Calculated properties

Crystal	System	Method	Remark	Result
Ru substituting for Ni at the coincidence interface of NiAl(110) with bcc Ta(110)	one solute atom per 0.70 nm², matched at 2:3 surface cells, rotated by 0°, Ta strained by 0.1% and 0.1%	r2SCAN meta-GGA	this method missed its lab check; an idealized interface, with no sites tried inside the Ta; the conductor would break within itself first	Δ(2γ_int) per solute atom in the Rice-Wang model, solute on the NiAl fracture surface (negative = embrittling) 0.23 eV; areal change in work of separation caused by the solute (negative if embrittling), solute on the NiAl fracture surface 0.05 J/m2
Zr at the Σ19 (116)[1-10] symmetric tilt grain boundary in bcc Mo	one solute atom per 0.61 nm²	DFT (PBEsol)	only its sign in r2SCAN was checked against measurements	Rice-Wang change in cleavage work per impurity atom (negative when embrittling), impurity at its minimum-energy site on either cleaved surface 0.17 eV
Mn at the (11-24)[1-100] symmetric tilt grain boundary in hcp Ru	one solute atom per 0.65 nm²	RPBE	only its sign in r2SCAN was checked against measurements	Rice-Wang change in cleavage work per impurity atom (negative when embrittling), impurity at its minimum-energy site on either cleaved surface -0.64 eV
Zr segregated at the Σ5 (310)[001] symmetric tilt grain boundary in fcc Al	one solute atom per 1.01 nm²	DFT (PBEsol)	only its sign in r2SCAN was checked against measurements; may depend on the cell's size	Rice-Wang strengthening energy per solute atom (positive = strengthening, negative = embrittling), solute left at its as-cleaved site 1.17 eV
Cu at the Σ5 (310)/[001] symmetric tilt GB in body-centred cubic Ta	one solute atom per 1.04 nm²	DFT (PBEsol)	only its sign in r2SCAN was checked against measurements; the cut leaves faces that lie above the crystal's plain ones	Rice-Wang change in cleavage work per impurity atom (negative when embrittling), impurity at its minimum-energy site on either cleaved surface -0.41 eV
interstitial H at the coincidence interface of RuAl(110) with O-terminated α-quartz SiO2(0001)	one solute atom per 1.26 nm², matched at 10:6 surface cells, rotated by 0°, SiO2 strained by 1.1% and -1%	DFT (PBEsol)	the same calculation in r2SCAN missed its lab check; an idealized interface, with no sites tried inside the SiO2; the partner has distorted; the fracture surfaces are metastable; the interface was relaxed in a higher electronic state; the conductor would break within itself first; the bare oxygen-rich face may have a lower form	Δ(2γ_int) per solute atom in the Rice-Wang model, solute on the RuAl fracture surface (negative = embrittling) 0.09 eV
F at the Ru(0001)/Si-terminated 3C-SiC(111) coincidence interface	one solute atom per 0.76 nm², matched at 4:3 surface cells, rotated by 30°, SiC strained by 1.4% and 1.4%	DFT (PBEsol)	the same calculation in r2SCAN missed its lab check; an idealized interface, with no sites tried inside the SiC	Rice-Wang strengthening energy per solute atom (positive = strengthening, negative = embrittling), solute remaining on the Ru surface -2.44 eV
interstitial B atom at the CoSi(001) (B20) / Ru(0001) coincidence heterointerface	one solute atom per 0.96 nm², matched at 5:15 surface cells, rotated by 11.6°, Ru strained by 2.5% and -1.4%	r2SCAN meta-GGA	this method missed its lab check; an idealized interface, with no sites tried inside the Ru; r2SCAN probably overstates its magnetism; the host has moments that may be an artifact; the interface was relaxed in a higher electronic state; the conductor would break within itself first	Δ(2γ_int) per solute atom in the Rice-Wang model, solute on the CoSi fracture surface (negative = embrittling) 0.71 eV; areal change in work of separation caused by the solute (negative if embrittling), solute on the CoSi fracture surface 0.12 J/m2
interstitial N at the coincidence interface of C54 TiSi2(001) with N-terminated TiN(111)	one solute atom per 1.38 nm², matched at 7:19 surface cells, rotated by 4.2°, TiN strained by -3.1% and -3.6%, with a the shortest axis and c the longest	RPBE	the same calculation in r2SCAN missed its lab check; an idealized interface, with no sites tried inside the TiN; may depend strongly on the coverage; the host has moments that may be an artifact; the conductor would break within itself first; the fracture surfaces are metastable	Δ(2γ_int) per solute atom in the Rice-Wang model, solute on the TiN fracture surface (negative = embrittling) 0.62 eV
Ti at the Σ5 (210)/[001] symmetric tilt GB in body-centred cubic W	one solute atom per 0.90 nm²	RPBE	only its sign in r2SCAN was checked against measurements	Rice-Wang change in cleavage work per impurity atom (negative when embrittling), impurity at its minimum-energy site on either cleaved surface -0.63 eV
germanium at the coincidence-lattice interface of copper (111) with the oxygen-terminated (0001) face of α-quartz SiO2	one solute atom per 0.66 nm², matched at 4:1 surface cells, rotated by 0°, SiO2 strained by 2.8% and 2.8%	r2SCAN meta-GGA	this method missed its lab check; an idealized interface, with no sites tried inside the SiO2; the conductor would break within itself first; the bare oxygen-rich face may have a lower form	Rice-Wang strengthening energy per solute atom (positive = strengthening, negative = embrittling), solute remaining on the Cu surface -0.70 eV; ΔW_sep (solute on the Cu fracture surface) -0.17 J/m2
ruthenium solute at the Σ7 CSL symmetric tilt boundary (321)[-111] in fcc copper	one solute atom per 0.96 nm²	RPBE	only its sign in r2SCAN was checked against measurements	Rice-Wang change in cleavage work per impurity atom (negative when embrittling), impurity at its minimum-energy site on either cleaved surface -0.01 eV
Ru at the Mo/TiN coincidence phase boundary, (110) plane of Mo against the N-terminated (111) plane of TiN	one solute atom per 0.98 nm², matched at 14:13 surface cells, rotated by 0.8°, TiN strained by 0.2% and -2.7%	RPBE	the same calculation in r2SCAN missed its lab check; an idealized interface, with no sites tried inside the TiN; the fracture surfaces are metastable	Δ(2γ_int) per solute atom in the Rice-Wang model, solute on the TiN fracture surface (negative = embrittling) 0.52 eV
P substituting for Al at the coincidence interface of Al-terminated θ-CuAl2(001) with N-terminated WC-type TaN(0001)	one solute atom per 1.08 nm², matched at 3:15 surface cells, rotated by 15°, TaN strained by 0.1% and -3.7%	r2SCAN meta-GGA	this method missed its lab check; an idealized interface, with no sites tried inside the TaN; may depend strongly on the coverage; the conductor would break within itself first; the fracture surfaces are metastable	Δ(2γ_int) per solute atom in the Rice-Wang model, solute on the CuAl2 fracture surface (negative = embrittling) -1.08 eV; areal change in work of separation caused by the solute (negative if embrittling), solute on the CuAl2 fracture surface -0.16 J/m2
substitutional P on the Ni sublattice at the NiAl(110)/bilayer graphene coincidence interface	one solute atom per 1.04 nm², matched at 9:20 surface cells, rotated by 30°, graphene strained by 0.8% and -1.2%	RPBE+D4	the same calculation in r2SCAN missed its lab check; an idealized interface, with no sites tried inside the graphene	Δ(2γ_int) per solute atom in the Rice-Wang model, solute on the NiAl fracture surface (negative = embrittling) 0.07 eV
Zr at the Ru/TiN coincidence phase boundary, (0001) plane of Ru against the N-terminated (111) plane of TiN	one solute atom per 1.01 nm², matched at 16:13 surface cells, rotated by 13.9°, TiN strained by 0.3% and 0.3%	DFT (PBEsol)	the same calculation in r2SCAN missed its lab check; an idealized interface, with no sites tried inside the TiN	Δ(2γ_int) per solute atom in the Rice-Wang model, solute on the TiN fracture surface (negative = embrittling) -1.45 eV
Ru substitution for Cu at the (112)[1-10] symmetric tilt GB in CuAl2 (θ phase)	one solute atom per 0.83 nm²	DFT (PBEsol)	not checked against measurements; the fracture surfaces are metastable	Rice-Wang strengthening energy per solute atom (positive = strengthening, negative = embrittling), solute left at its as-cleaved site 1.11 eV
Mg substituting for Co at the coincidence interface of Si-terminated CoSi2(111) with two sheets of graphene	one solute atom per 1.10 nm², matched at 3:7 surface cells, rotated by 10.9°, graphene strained by 0.1% and 0.1%	r2SCAN+rVV10	the same calculation in r2SCAN missed its lab check; an idealized interface, with no sites tried inside the graphene	Rice-Wang strengthening potency per solute atom for solute remaining on graphene after fracture (negative for an embrittler) 2.74 eV; ΔW_sep per unit area, solute residing on the graphene fracture face 0.40 J/m2
interfacial Ni in the Ir(111)/Al2O3(0001) coincidence interface (alpha polymorph of Al2O3, Al-terminated)	one solute atom per 0.77 nm², matched at 3:1 surface cells, rotated by 30°, Al2O3 strained by -1.1% and -1.1%	r2SCAN meta-GGA	this method missed its lab check; an idealized interface, with no sites tried inside the Al2O3; the cell's two interfaces act on each other across the thin layer	Rice-Wang strengthening energy per solute atom (positive = strengthening, negative = embrittling), solute remaining on the Ir surface 0.06 eV; ΔW_sep (solute on the Ir fracture surface) 0.01 J/m2
Mn substituting for Si at the (101) twin boundary in C54 TiSi2	one solute atom per 0.80 nm², with a the shortest axis and c the longest	DFT (PBEsol)	not checked against measurements	Rice-Wang strengthening energy per solute atom (positive = strengthening, negative = embrittling), solute left at its as-cleaved site -0.43 eV
P at the coincidence-site interface formed by Cu(111) and wurtzite-type AlN(000-1) with N termination	one solute atom per 0.72 nm², matched at 13:9 surface cells, rotated by 13.9°, AlN strained by -2.2% and -2.2%	RPBE	the same calculation in r2SCAN missed its lab check; an idealized interface, with no sites tried inside the AlN; the cell's two interfaces act on each other across the thin layer; the fracture surfaces are metastable; the conductor would break within itself first; includes a transfer of charge that parted faces wouldn't have	Δ(2γ_int) per solute atom in the Rice-Wang model, solute on the AlN fracture surface (negative = embrittling) -2.95 eV
Fe at the coincidence-site-lattice interface Ru(0001)/β-Si3N4(0001)	one solute atom per 1.58 nm², matched at 25:3 surface cells, rotated by 30°, Si3N4 strained by 2.6% and 2.6%	DFT (PBEsol)	the same calculation in r2SCAN missed its lab check; an idealized interface, with no sites tried inside the Si3N4; the fracture surfaces are metastable; includes a transfer of charge that parted faces wouldn't have	Δ(2γ_int) per solute atom in the Rice-Wang model, solute on the Si3N4 fracture surface (negative = embrittling) 0.84 eV
vanadium at the coincidence boundary joining the (110) planes of molybdenum and body-centred cubic tantalum	one solute atom per 0.63 nm², matched at 9:8 surface cells, rotated by 19.5°, Ta strained by 1.1% and 1.1%	r2SCAN meta-GGA	this method missed its lab check; an idealized interface, with no sites tried inside the Ta; an atom of the conductor has entered the other material	Rice-Wang strengthening energy per solute atom (positive = strengthening, negative = embrittling), solute remaining on the Ta surface 0.99 eV; ΔW_sep (solute on the Ta fracture surface) 0.25 J/m2
S_Si at the coincidence interface of tetragonal MoSi2(110) with TiN(001)	one solute atom per 1.06 nm², matched at 6:12 surface cells, rotated by 1.7°, TiN strained by 2.7% and -3.8%	RPBE	the same calculation in r2SCAN missed its lab check; an idealized interface, with no sites tried inside the TiN	Δ(2γ_int) per solute atom in the Rice-Wang model, solute on the MoSi2 fracture surface (negative = embrittling) -1.12 eV